First-principles data

| formula | case | theory | remark | ¹⁷O quadrupole coupling constant (C_Q) [MHz] |
|---|---|---|---|---|
| amorphous In-Ga-Zn-O (In:Ga:Zn = 4:1:1) | O atom (bonded to 3 In and 1 Zn; 2.67 Å from the defect) at an O vacancy (charge +2; the missing O was bonded to 4 In; nearest metals In at 2.2 Å, In at 2.5 Å, In at 2.5 Å, In at 2.6 Å and In at 3.1 Å) | LAK on r2SCAN geometries | such values missed their lab check; a learned potential made the glass | -1.94 |